Computed values

* Im-3m Ta(110) on I4/m Ga2Te5(100): r²SCAN+rVV10 with HSE06 band edges (remark: this method failed a lab check: a barrier's change between two metals on one substrate) Schottky barrier Φn 1.10 eV, Schottky barrier Φp 0.394 eV
* cubic Au(100)/cubic InSb(100) interface: r²SCAN+rVV10 with HSE06 band edges (remark: this method failed a lab check: a barrier's change between two metals on one substrate) Schottky barrier Φn 0.145 eV, Schottky barrier Φp 0.0715 eV; vs expt.: Au on InSb: Schottky barrier for electrons 0.17 eV, Schottky barrier for holes 0 eV (interface Fermi level relative to valence band maximum)
* Fm-3m Al(100) on R-3m B6O(10-11): r²SCAN+rVV10 with HSE06 band edges (remark: this method failed a lab check: a barrier's change between two metals on one substrate) Schottky barrier Φn 0.865 eV, Schottky barrier Φp 1.94 eV
* FeGe on SiGe(001): r²SCAN with HSE06 band edges Schottky barrier Φn 0.661 eV, Schottky barrier Φp 0.374 eV
* Pm-3m CuAu3(111) on P-3m1 HfS2(0001): r²SCAN+rVV10 with HSE06 band edges (remark: this method failed a lab check: a barrier's change between two metals on one substrate) Schottky barrier Φn 0.250 eV, Schottky barrier Φp 1.60 eV
* cubic YP(100)/cubic BAs(110) interface: r²SCAN+rVV10 with HSE06 band edges (remark: this method failed a lab check: a barrier's change between two metals on one substrate) Schottky barrier Φn 1.21 eV, Schottky barrier Φp 0.545 eV
* film of Ru(0001) on BaWO4(001) (scheelite type): r²SCAN+rVV10 with HSE06 band edges Schottky barrier Φn 2.01 eV
* tetragonal WSi2(101)/rhombohedral Al2O3(0001) interface: r²SCAN+rVV10 with HSE06 band edges (remark: this method failed a lab check: a barrier's change between two metals on one substrate) Schottky barrier Φn 4.53 eV, Schottky barrier Φp 3.67 eV
* film of Zn(0001) on KBr(001) (rock salt type): r²SCAN+rVV10 with HSE06 band edges Schottky barrier Φn 2.76 eV
* hexagonal Ti(10-10)/tetragonal Sr4P2O(101) interface: r²SCAN+rVV10 with HSE06 band edges (remark: this method failed a lab check: a barrier's change between two metals on one substrate) Schottky barrier Φn 0.0379 eV, Schottky barrier Φp 1.87 eV
* cubic Ag(110)/orthorhombic BaCu2S2(101) interface: r²SCAN+rVV10 with HSE06 band edges (remark: this method failed a lab check: a barrier's change between two metals on one substrate) Schottky barrier Φn 1.27 eV, Schottky barrier Φp 0.763 eV
* Fm-3m Cu(110) on P2/c ScNbO4(110), fit 3: r²SCAN+rVV10 with HSE06 band edges (remark: this method failed a lab check: a barrier's change between two metals on one substrate) Schottky barrier Φn 0.765 eV, Schottky barrier Φp 4.37 eV